Calculated properties

compound	space group	case	method	remark	result
cubic diamond (carbon)	-	substitutional Ni, charge -1, 3 unpaired electrons, no free-carrier scattering, 1e20 defects/cm³	r²SCAN + T-matrix and Boltzmann transport	this method missed its lab check on dopants that give free carriers; leaves out scattering by the defect's spin or reorientation	mean defect-induced phonon scattering rate at 4 THz 1.3 ns⁻¹; mean defect-induced phonon scattering rate at 6 THz 18 ns⁻¹; mean defect-induced phonon scattering rate at 8 THz 670 ns⁻¹; mean defect-induced phonon scattering rate at 12 THz 67 ns⁻¹; mean defect-induced phonon scattering rate at 16 THz 100 ns⁻¹; mean defect-induced phonon scattering rate at 24 THz 100 ns⁻¹
the gas-phase ligand exchange YCl3 + AlH3 → YHCl2 + AlH2Cl	-	-	PBE0-D3(BJ)//ωB97X-D3(BJ)	not checked against measurements	ΔH_rxn at 298 K 69.3 kJ mol⁻¹
gas-phase dissociative electron attachment e⁻ + AlMe(OH)2 → Al(OH)2 + CH3⁻	-	-	PBE0-D3(BJ)//ωB97X-D3(BJ)	not checked against measurements	thermochemical reaction threshold ΔE(0 K) 3.52 eV
Mo(110), with half a layer of O in threefold hollows (2×1)	-	C atom (bonded to 2 C, and to 3 Mo of the surface; one of 2 alike) of intact adsorbed 3-hexyne, coverage 0.89 per nm²	r²SCAN ΔSCF on r²SCAN+rVV10 geometries	not checked against measurements; a bond of the surface opens	core-level C 1s binding-energy shift (relative to C bonded to 2 C in gaseous hexyne, after adding the adsorbate-free surface's work function) -1.14 eV; initial-state part of the C 1s shift (relative to C bonded to 2 C in gaseous hexyne, after adding the adsorbate-free surface's work function) 2.33 eV; final-state (screening) part of the C 1s shift (relative to C bonded to 2 C in gaseous hexyne, after adding the adsorbate-free surface's work function) -3.47 eV
regular Si-Si bond with added H and NH2 near the interface of SiO2 on Si(001) (model 2)	-	1.9 Å into the Si from interface 1	HSE06	one site in one model; a lower structure may be missing; not checked against measurements	binding energy (positive if bound) relative to a free H atom and a free NH2 radical (charge 0 before and after) 4.57 eV; binding energy (positive if bound) relative to a free H atom and a free NH2 radical (Fermi level at the VBM of Si) 4.57 eV; binding energy (positive if bound) relative to a free H atom and a free NH2 radical (Fermi level at mid-gap of Si) 4.57 eV; binding energy (positive if bound) relative to a free H atom and a free NH2 radical (Fermi level at the CBM of Si) 4.57 eV
wurtzite AlN	P63mc	B on N's site, charge -2, no free-carrier scattering, 1e20 defects/cm³, 300 K, relaxation-time approximation	HSE06 (partly with r²SCAN force constants) + T-matrix and Boltzmann transport	the same calculation in r2SCAN missed its lab check on dopants that give free carriers; the defect's scattering is probably a little low; the change in the bonds probably reaches beyond the atoms calculated	frequency below which phonons contribute 50% of κL 3.7 THz; MFP at the 50% point of the phonon thermal conductivity accumulation function 380 nm
NO adsorbed on W(110), with half a layer of O in threefold hollows (2×1)	-	coverage 0.88 per nm², intact	r²SCAN+rVV10	-	energy cost of deforming the surface to its adsorbed geometry 0.24 eV; E_def(adsorbate) 2.47 eV; interaction energy between the distorted adsorbate and distorted surface -5.76 eV; nonlocal dispersion contribution to the adsorption energy -0.25 eV; ΔZPE_ads 0.05 eV; largest harmonic wavenumber of the adsorbed species 757 cm⁻¹
gaseous TeMe(vinyl)	-	name: methyl(vinyl)tellurium	ωB97M-V//ωB97X-D3(BJ)	the ion is at best metastable	proportion of Te 5p character in the extra electron's orbital at the fragmented anion geometry 87 %; proportion of C 2p character in the extra electron's orbital at the fragmented anion geometry 12 %; RMS radius of the excess-electron orbital in the fragmented anion 1.9 Å
niobium metal (Nb)	Im-3m	vacancy-mediated jump of one Sb solute atom into an adjacent vacant Nb site, 2.86 Å jump with fractional vector 0.5, 0.5, 0.5	PBEsol + a wind-force scattering model	the same calculation in r2SCAN missed its lab check; its sign is often wrong in transition metals	wind effective valence times resistivity, K, with the current parallel to the atomic jump (negative sign for a wind force along the electron flow) 94 μΩ·cm
bare (10-10) surface of GaN	-	etch step (*N)2(*NCl)GaCl → the surface without it + GaCl(g) (GaCl leaving; once the site has reacted with 1 Cl2), 0.99 nm² cell	RPBE//r²SCAN+rVV10	not checked against measurements	reaction energy (products separated) 4.68 eV
HfZrO4	Pc	Cu on Hf's site, polar orthorhombic phase, Hf and Zr in alternate (001) planes, charge +1, spin 2, about C1 symmetry, nucleus: O with 1 Cu at 2.04 Å, 1 Zr at 2.38 Å and 1 Hf at 2.39 Å, 2.04 Å from the atom with the most spin, mean of 2 alike	PBEsol on HSE06 geometries	this charge is never the stable one; a lower, rearranged state exists; not a gapped ground state in this method	Fermi contact hyperfine coupling a_iso of ¹⁷O -15.8 MHz; A_dip(¹⁷O) (A∥ = A_iso + 2A_dip) -18.0 MHz; ¹⁷O CQ -6.70 MHz; Voronoi atomic spin population ρ 0.779 electrons
*AlCl3I → *AlCl3 + *I on Al3Ta(110) (Al-terminated)	-	-	rev-vdW-DF2	this method puts whole depositions too far uphill	surface reaction energy ΔE, each adsorbate in its own cell -0.97 eV
amorphous Ga2O3	-	O atom (neighbours Ga at 1.90 Å (which has 4 O), Ga at 1.93 Å (4 O), Ga at 1.99 Å (4 O); 2.31 Å from the defect) at an O vacancy holding one H (charge +1; as H on metal; the missing O was bonded to 3 Ga; nearest metals Ga at 1.7 Å, Ga at 2.0 Å, Ga at 2.0 Å, Ga at 2.9 Å and Ga at 3.1 Å)	LAK ΔSCF on r²SCAN geometries	not checked against measurements; a learned potential made the glass; without the cell's charged background, about 0.2 eV higher per unit of positive charge	EB(O 1s) − ⟨EB(O 1s, defect-free film)⟩ 1.20 eV
Pca2_1 HfO2:(Al,Ti) with 6.25% Al and 3.12% Ti on the cation sublattice and 1.56% charge-compensating V_O on the O sublattice	-	stress-free, one quasi-random Hf29Al2TiO63 cell, lowest unconstrained path found for polarization reversal in 32 formula units	PBEsol	not checked against measurements; the saddle is unconfirmed	ΔEsw (switching barrier) 35.5 meV per formula unit
a free-standing (101) film of 5 cation layers cut from tetragonal (P42/nmc) ZrO2	-	indexed on a 3.6 × 3.6 × 5.2 Å cell, with 4 × (O replaced by 2 F) on each face per 45 Å² cell	r²SCAN+rVV10	not checked against measurements; it may have no barrier to the lower form; only metastable	ECN of cation layer 1 from each surface, averaged over the two sides 6.8; ECN of cation layer 2 from each surface, averaged over the two sides 5.9; ECN of cation layer 3 from each surface, averaged over the two sides 6.3
corundum (aluminum oxide)	-	Si incorporated on the Al sublattice next to Cl incorporated on the O sublattice, charge 0, atom: Si with 3 O at 1.71 to 1.74 Å, part of the defect	r²SCAN ΔSCF	such values missed their lab check; the frozen core may make Si's shifts 10 to 20% too large	ΔEB(Si 2p) relative to Si_Al (q = +1) -3.14 eV; initial-state contribution to the Si 2p core-level shift relative to substitutional Si on the Al site in charge state +1 -3.06 eV; final-state relaxation contribution to the Si 2p BE shift (reference: Si on the Al sublattice at charge +1) -0.08 eV
the gas-phase ion-pair formation e⁻ + MoCp2(OH) → MoCp2⁺ + OH⁻ + e⁻	-	-	ωB97M-V//ωB97X-D3(BJ)	not checked against measurements	thermochemical reaction threshold ΔE(0 K) 7.29 eV
vacant oxygen site near the boundary between amorphous Al2O3 and the (-201) face of β-phase Ga2O3	-	1.9 Å into the amorphous Al2O3 from interface 2, at a site bonded to 3 Al	HSE06	one site in one model; this method missed its lab check	isotropic part of the 27Al hyperfine tensor at the atom with the largest spin, charge state +1 608.3 MHz
Ga_In-H complex near the a-HfO2/a-In2O3 interface	-	3.1 Å into the amorphous In2O3 from interface 1	HSE06	one site in one model; the glass itself may hold the carrier; this method missed its lab check	+3/+1 CTL referenced to the VBM of amorphous In2O3 1.46 eV
dried amorphous SiO2 substrate with exposed, strained silicon sites and 1.4 × 10¹⁴ free OH groups per cm²	-	C atom (in C4H10N; bonded to 2 H, N and C; one of 2 alike) of reacted SiH2(NEt2)2 (split into C4H12NSi (on O) and C4H10N (on Si)), coverage 0.69 per nm²	HSE06 ΔSCF on r²SCAN+rVV10 geometries	not checked against measurements; one small patch, and a learned potential made the glass; the surface is metastable, as it has a lower form; other products may be lower	core-level C 1s binding-energy shift (relative to C bonded to 2 H, N and C in gaseous SiH2(NEt2)2) 0.03 eV
Ir(111) bearing 3.9 terrace O per nm²	-	etch step *IrO + *O → IrO2(g) (the Ir is an adatom, and takes O from the terrace), 1.02 nm² cell	r²SCAN+rVV10	not checked against measurements; the open-shell product is less sure	energy of reaction with the products at infinite separation 4.11 eV; E_des of the gaseous product 3.77 eV
nickel monoaluminide (NiAl)	Pm-3m	vacancy-mediated migration of Pd, on Ni's site, paired with a vacancy of Ni	optB86b-vdW on r²SCAN geometries	not checked against measurements	solute–vacancy binding enthalpy at 0 K (positive when the pair is bound) 0.02 eV
gas-phase reaction Y(EtCp)3 + H2O → Y(EtCp)2(OH) + EtCpH	-	-	transition-state theory on ωB97M-V//PBE0-D3(BJ)	not checked against measurements; the saddle lies below the separated products; the barrier from the reactants' complex may be much higher	base-10 logarithm of the per-molecule reaction rate in s⁻¹ at 200 °C and p(co-reactant) = 100 Pa 0.8; base-10 logarithm of the per-molecule reaction rate in s⁻¹ at 300 °C and p(co-reactant) = 100 Pa 1.0; base-10 logarithm of the per-molecule reaction rate in s⁻¹ at 400 °C and p(co-reactant) = 100 Pa 1.1
Si vacancy near the pseudomorphic Si0.75Ge0.25/Si(001) interface	-	2.1 Å into the Si0.75Ge0.25 from interface 1, at a site bonded to 4 Si	TASK	one site in one model; a nearby site is lower; a lower state of another sort isn't counted; the same calculation in HSE06 missed its lab check	defect transition level (0/-1) above EV of Si0.75Ge0.25 0.43 eV